First-principles data

compound; system; theory; remark; result
acid hydrolysis of the In–As bond in the InAs cluster model In(OH)2(H2O)-AsH2 by aqueous H3O⁺; no explicit water beyond the model, etchant concentration 1 mol·L⁻¹, hydrolysis mechanism; r2SCAN-D4/SMD//B3LYP-D4; "this method missed its lab check; the metal has fewer neighbors than in many solids, so may react far more easily than its film; the metal may hold too few waters; with so few waters the barrier may be far off; ωB97M-V's barriers on metals are below measured ones"; "Gibbs energy barrier at 25 °C (largest rise from the reactants or any minimum reached first) 108.9 kJ/mol; log10 of the Eyring rate per bond in s⁻¹ (25 °C, 1 mol/L of etchant) -6.3"
the aqueous cleavage of the Si-N bond of Si(NH2)2F-N(SiH3)2 (a cluster model of silicon nitride) by water (helped by NH3); 3 further explicit waters, etchant at 1 mol/L, associative path; ωB97M-V/SMD//B3LYP-D4; "this method missed its lab check; probably overstates the barrier, as another protonated group would leave first; ωB97M-V's Si-N barriers are far below those from measured etch rates"; "Gibbs energy barrier at 25 °C (largest rise from the reactants or any minimum reached first) 75.2 kJ/mol; log10 of the Eyring rate per bond in s⁻¹ (25 °C, 1 mol/L of etchant) -0.4"
scission of the Si-N bond of SiF3-NHSiH3 (a Si3N4 model cluster) by HF2⁻ in aqueous solution; associative pathway, 6 additional explicit waters, etchant concentration 1 mol/L; LC-ωPBE-D3(BJ)/SMD//B3LYP-D4; "this method missed its lab check; rough, as its top isn't a saddle; ωB97M-V's Si-N barriers are far below those from measured etch rates"; "Gibbs energy barrier at 25 °C (largest rise from the reactants or any minimum reached first) 32.9 kJ/mol; log10 of the Eyring rate per bond in s⁻¹ (25 °C, 1 mol/L of etchant) 7.0"
scission of the Si-N bond of Si(NH2)F2-NHSiH3 (a Si3N4 model cluster) by H2F3⁻ in aqueous solution; associative pathway, 3 additional explicit waters, etchant concentration 1 mol/L; ωB97M-V/SMD//B3LYP-D4; "this method missed its lab check; another path, with a much lower barrier, may be taken instead; ωB97M-V's Si-N barriers are far below those from measured etch rates"; "Gibbs energy barrier at 25 °C (largest rise from the reactants or any minimum reached first) 34.2 kJ/mol; log10 of the Eyring rate per bond in s⁻¹ (25 °C, 1 mol/L of etchant) 6.8; log10 of the second-order Eyring rate constant per bond in L mol⁻¹ s⁻¹ (25 °C, dilute limit) 6.8"
B(NH2)2–NHB(NH2)2 cluster model of boron nitride with its B–N bond cleaved by acid hydrolysis with H3O⁺ in aqueous solution; associative pathway, 3 additional explicit waters, etchant concentration 1 mol/L; LC-ωPBE-D3(BJ)/SMD//B3LYP-D4; "this method missed its lab check; probably overstates the barrier, as another protonated group would leave first"; "Gibbs energy barrier at 25 °C (largest rise from the reactants or any minimum reached first) 57.4 kJ/mol; log10 of the Eyring rate per bond in s⁻¹ (25 °C, 1 mol/L of etchant) 2.7"
aqueous cleavage of the Zn-O bond of Zn(OH)(H2O)2-OZn(OH)(H2O)2 (a cluster model of an oxide of In, Ga, Zn or Sn, such as IGZO or ITO) by HF2⁻ with NH4⁺; reactants plus 3 explicit H2O, preformed etchant complex conc. 1 M, incoming group attaches to the metal first; ωB97M-V/C-PCM//B3LYP-D4; "this method missed its lab check; the metal has fewer neighbors than in many solids, so may react far more easily than its film; the metal may hold too few waters; ωB97M-V's barriers on metals are below measured ones; forms with a further bridge, which can be much lower, were left out"; "Gibbs energy barrier at 25 °C (largest rise from the reactants or any minimum reached first, even off the path) 62.5 kJ/mol; log10 of the Eyring rate per bond in s⁻¹ (25 °C, 1 mol/L of preassociated etchant) 1.8"
cleavage of the Zr-N bond by aqueous F⁻ in the ZrF3-NH2 cluster model of an oxidized Zr nitride surface; 1 M etchant, 3 more waters treated explicitly, bond from the metal to the incoming group forms first; ωB97M-V/C-PCM//B3LYP-D4; "this method missed its lab check; the metal has fewer neighbors than in many solids, so may react far more easily than its film; the metal may hold too few waters; ωB97M-V's barriers on metals are below measured ones"; "Gibbs energy barrier at 25 °C (largest rise from the reactants or any minimum reached first) 47.2 kJ/mol; log10 of the Eyring rate per bond in s⁻¹ (25 °C, 1 mol/L of etchant) 4.5"
H3PO4-mediated hydrolytic cleavage of the Si–H bond of Si(OH)3-H in water; associative pathway, 3 additional explicit waters, etchant concentration 1 mol/L; r2SCAN-D4/SMD//B3LYP-D4; this method missed its lab check; "Gibbs energy barrier at 25 °C (largest rise from the reactants or any minimum reached first) 79.9 kJ/mol; log10 of the Eyring rate per bond in s⁻¹ (25 °C, 1 mol/L of etchant) -1.2"
aqueous oxidation of the Si-H bond of Si-H on the dimer of a nine-atom cage cut from Si(100) and capped with H (a cluster model of silicon) by H2O2 with HCl; one-step oxidation mechanism, with 3 additional explicit waters, etchant as a preformed complex at 1 M; r2SCAN-D4/SMD//B3LYP-D4; this method missed its lab check; "Gibbs energy barrier at 25 °C (largest rise from the reactants or any minimum reached first) 79.2 kJ/mol; log10 of the Eyring rate per bond in s⁻¹ (25 °C, 1 mol/L of preassociated etchant) -1.1"
cleavage of the Hf–O bond of Hf(OSiH3)2(OH)–OSiH3, a molecular model of hafnium silicate, by H2O2 in aqueous solution with retention of the O–O linkage; 1 M etchant, 3 extra explicit solvent waters, competing path to the lowest found, bond from metal to incoming group forms first; r2SCAN-D4/SMD//B3LYP-D4; "this method missed its lab check; the metal has fewer neighbors than in many solids, so may react far more easily than its film; the metal may hold too few waters; ωB97M-V's barriers on metals are below measured ones; forms with a further bridge, which can be much lower, were left out"; Gibbs energy barrier at 25 °C (largest rise from the reactants or any minimum reached first) 58.2 kJ/mol
Si(NH2)(OH)2-NH2 + N(CH3)4⁺/OH⁻ reaction in water (Si–N cleavage, silicon nitride cluster model); explicit solvation by 3 extra waters, 1 molar etchant in preassociated form, associative channel; PBE0-D3(BJ)/SMD//B3LYP-D4; "this method missed its lab check; ωB97M-V's Si-N barriers are far below those from measured etch rates"; "Gibbs energy barrier at 25 °C (largest rise from the reactants or any minimum reached first) 61.8 kJ/mol; log10 of the Eyring rate per bond in s⁻¹ (25 °C, 1 mol/L of preassociated etchant) 2.0"
aqueous cleavage of the Si-N bond of Si(OSi(OH)3)(OH)2-NHSiH3 (a cluster model of nitride with silica on it) by H2F3⁻; associative pathway, 3 additional explicit waters, etchant concentration 1 mol/L; LC-ωPBE-D3(BJ)/SMD//B3LYP-D4; "this method missed its lab check; ωB97M-V's Si-N barriers are far below those from measured etch rates"; "Gibbs energy barrier at 25 °C (largest rise from the reactants or any minimum reached first) 41.7 kJ/mol; log10 of the Eyring rate per bond in s⁻¹ (25 °C, 1 mol/L of etchant) 5.5"
H3PO4 attack on Si(OH)2F-CH2SiH3 (a cluster representing SiC or SiCO) in water leading to Si–C cleavage; associative pathway, 3 additional explicit waters, etchant concentration 1 mol/L; ωB97M-V/SMD//B3LYP-D4; this method missed its lab check; "Gibbs energy barrier at 25 °C (largest rise from the reactants or any minimum reached first) 165.1 kJ/mol; log10 of the Eyring rate per bond in s⁻¹ (25 °C, 1 mol/L of etchant) -16.1; log10 of the second-order Eyring rate constant per bond in L mol⁻¹ s⁻¹ (25 °C, dilute limit) -16.1"
Al–N bond cleavage in Al(NH2)2(NH3)-NHAl(NH2)2(NH3) (a cluster model of AlN) by OH⁻ in aqueous solution; hydrolysis in 1 M etchant with 3 extra explicit solvent waters; PBE0-D3(BJ)/SMD//B3LYP-D4; "this method missed its lab check; a structure keeps a stray imaginary mode; the metal has fewer neighbors than in many solids, so may react far more easily than its film; the metal may hold too few waters; ωB97M-V's barriers on metals are below measured ones; forms with a further bridge, which can be much lower, were left out"; "Gibbs energy barrier at 25 °C (largest rise from the reactants or any minimum reached first) 34.2 kJ/mol; log10 of the Eyring rate per bond in s⁻¹ (25 °C, 1 mol/L of etchant) 6.8"
oxidation of the Si-H bond of SiH(GeH3)2-H (SiGe cluster model) by H2O2(aq) with F⁻(aq); stepwise oxidation mechanism, with 3 additional explicit waters, etchant as a preformed complex at 1 M; ωB97M-V/C-PCM//B3LYP-D4; this method missed its lab check; "Gibbs energy barrier at 25 °C (largest rise from the reactants or any minimum reached first) 124.7 kJ/mol; log10 of the Eyring rate per bond in s⁻¹ (25 °C, 1 mol/L of preassociated etchant) -9.1"
the aqueous cleavage of the Ti-N bond of Ti(OH)3-NHTi(OH)3 (a cluster model of the oxidised surface of a nitride of Ti) by HO2⁻ (keeping its O-O bond); 3 further explicit waters, etchant at 1 mol/L, an alternative to the lowest path found, a path on which the metal first binds the new group; ωB97M-V/C-PCM//B3LYP-D4; "this method missed its lab check; the metal has fewer neighbors than in many solids, so may react far more easily than its film; the metal may hold too few waters; ωB97M-V's barriers on metals are below measured ones; forms with a further bridge, which can be much lower, were left out"; Gibbs energy barrier at 25 °C (largest rise from the reactants or any minimum reached first) 15.5 kJ/mol
Si–Ge bond cleavage in SiH2(GeH3)-GeH3 (a cluster model of SiGe) by HF2⁻ in aqueous solution; A-type (associative) path, +1 explicit H2O, 1 M etchant; ωB97M-V/SMD//B3LYP-D4; "this method missed its lab check; a lower path may exist; with so few waters the barrier may be far off; ωB97M-V's barriers for Ge and SiGe are far above those from measured etch rates"; "Gibbs energy barrier at 25 °C (largest rise from the reactants or any minimum reached first) 96.7 kJ/mol; log10 of the Eyring rate per bond in s⁻¹ (25 °C, 1 mol/L of etchant) -4.1; log10 of the second-order Eyring rate constant per bond in L mol⁻¹ s⁻¹ (25 °C, dilute limit) -4.1"
the aqueous cleavage of the B-O bond of BF2-OSi(OH)3 (a cluster model of borosilicate glass) by water (helped by H3PO4); 3 further explicit waters, etchant at 1 mol/L, associative path; ωB97M-V/SMD//B3LYP-D4; "this method missed its lab check; a deeper minimum may come first, from which it would be higher"; "Gibbs energy barrier at 25 °C (largest rise from the reactants or any minimum reached first) 44.4 kJ/mol; log10 of the Eyring rate per bond in s⁻¹ (25 °C, 1 mol/L of etchant) 5.0"
aqueous F⁻/NH4⁺ cleavage of the Ge–Ge bond in Ge(GeH3)2(OH)–GeH3, a cluster model for germanium; reactants plus 3 explicit H2O, preformed etchant complex conc. 1 M, direct non-adduct route; PBE0-D3(BJ)/SMD//B3LYP-D4; "this method missed its lab check; ωB97M-V's barriers for Ge and SiGe are far above those from measured etch rates"; "Gibbs energy barrier at 25 °C (largest rise from the reactants or any minimum reached first) 127.1 kJ/mol; log10 of the Eyring rate per bond in s⁻¹ (25 °C, 1 mol/L of preassociated etchant) -9.5"
aqueous-phase oxidation of GeH2(OH)-SnH3 (a model cluster for GeSn) with H2O2 at the Ge-Sn bond; stepwise oxidation mechanism, 3 additional explicit waters, etchant concentration 1 mol/L; LC-ωPBE-D3(BJ)/SMD//B3LYP-D4; this method missed its lab check; "Gibbs energy barrier at 25 °C (largest rise from the reactants or any minimum reached first) 146.0 kJ/mol; log10 of the Eyring rate per bond in s⁻¹ (25 °C, 1 mol/L of etchant) -12.8"
the aqueous oxidation of the Ge-H bond of Ge(GeH3)F2-H (a cluster model of germanium) by peracetic acid; 3 further explicit waters, etchant at 1 mol/L, multistep oxidation; r2SCAN-D4/SMD//B3LYP-D4; "this method missed its lab check; ωB97M-V's barriers for Ge and SiGe are far above those from measured etch rates"; "Gibbs energy barrier at 25 °C (largest rise from the reactants or any minimum reached first) 68.6 kJ/mol; log10 of the Eyring rate per bond in s⁻¹ (25 °C, 1 mol/L of etchant) 0.8"
the aqueous cleavage of the Ge-Si bond of GeH2(SiH3)-SiH3 (a cluster model of SiGe) by water; 6 further explicit waters, in pure water, direct path with no adduct; ωB97M-V/C-PCM//B3LYP-D4; "this method missed its lab check; rough, as its top isn't a saddle; ωB97M-V's barriers for Ge and SiGe are far above those from measured etch rates"; "Gibbs energy barrier at 25 °C (largest rise from the reactants or any minimum reached first) 204.5 kJ/mol; log10 of the Eyring rate per bond in s⁻¹ (25 °C, in pure water) -23.0"
Si-N bond breaking by H3PO4 + H3O⁺ (aqueous, SiO_xN_y cluster model Si(OSiH3)(NH2)2-NHSiH3); with 3 extra waters treated explicitly, 1 mol L⁻¹ preassembled etchant, via an associative path other than the lowest path identified; ωB97M-V/C-PCM//B3LYP-D4; "this method missed its lab check; ωB97M-V's Si-N barriers are far below those from measured etch rates"; Gibbs energy barrier at 25 °C (largest rise from the reactants or any minimum reached first) 44.4 kJ/mol
wet-etch step in which F⁻ breaks the Si-N bond of SiF2-NH in ring SiF2NH(SiH2NH)3, a cluster representing silicon nitride, in water; with 3 extra explicit water molecules and 1 M etchant, via an associative route other than the lowest route identified; LC-ωPBE-D3(BJ)/SMD//B3LYP-D4; "this method missed its lab check; ωB97M-V's Si-N barriers are far below those from measured etch rates"; Gibbs energy barrier at 25 °C (largest rise from the reactants or any minimum reached first) 64.9 kJ/mol